First-principles data

When LiAlSiO4 in I-4 is calculated with vdW-DF-cx, the E_f is -2.8 eV/atom. In experiments on LiAlSiO4 (β-eucryptite), the formation enthalpy is -2115 kJ/mol (298 K). We ran vdW-DF2 on Zn₂SnCdTe₄ in I4̄, #82 (uniaxially strained by +1.5% along [001], zero transverse strain) and found that its ΔE vs. the undeformed cell is 0.905 meV atom⁻¹ and its applied uniaxial stress (σ > 0 for tension) is 0.495 GPa.